crystal  space group  case  method  result
HfSnS2Se2  C2  neutral S-on-Sn antisite, 24-atom cell  r2SCAN  average displacement of first-nearest-neighbor atoms away from the defect site -0.023 Å; maximum host-atom displacement 0.301 Å
monoclinic Ge2 S1 Te1(010) surface  P2_1/m  film 6.0 angstroms in thickness  PBEsol  conduction band minimum below the vacuum level 4.24 eV